Simulation summary

Formula; Symmetry; Case; Theory; Remark; Ionization potential (semilocal DFT) [eV]; Electron affinity (semilocal DFT) [eV]
(121) monoclinic K₄Ba₈SbAs₃O₄ surface; Pm; against: Si; r2SCAN+rVV10; -; 1.90; 1.01
(0001) rhombohedral GaGeH₃CO₃ surface; R-3; -; r2SCAN+rVV10; -; 6.15; 1.80
(110) cubic Cs₆ZrTeF₈ surface; Fm-3m; -; r2SCAN+rVV10; "about 1.5 eV more on a face of like energy; the crystal distorts in a learned potential"; 2.02; 0.09
Cs3TaP8; I4/mcm; (101) surface; r2SCAN+rVV10; about 1.0 eV less on a face of like energy; 4.54; 3.08
(001) orthorhombic Cs₂Te surface; Pnma; -; r2SCAN+rVV10; about 0.8 eV more on a face of like energy; 2.99; 0.50
(101) monoclinic Li₂VF₆ surface; P2/m; -; r²SCAN; -; 7.03; 6.56
(130) orthorhombic Mg₂ScAlO₅ surface; Cmcm; -; r²SCAN; -; 5.76; 1.34
(010) monoclinic Nb₅V₇O₃₀ surface; P2; against: Si; r2SCAN+rVV10; -; 8.93; 7.06
(0001) rhombohedral SrTh₂N₃F surface; R-3m; -; r2SCAN+rVV10; -; 3.26; 1.63
Ba2BeAlO3N; C2/m; (100) surface; r2SCAN+rVV10; -; 1.32; -1.40
(001) monoclinic TlGaO₂(OH)₂ surface; P2₁/c; -; r2SCAN+rVV10; -; 7.19; 5.44
CrV5F24; P-1; (001) surface; r2SCAN+rVV10; -; 8.48; 8.00